Computed values

ordered NiGe0.5Si0.5 in P2_1/m, monoclinic, slab: large; r²SCAN; adsorption energy of H less that of Cl by r2SCAN 0.94 eV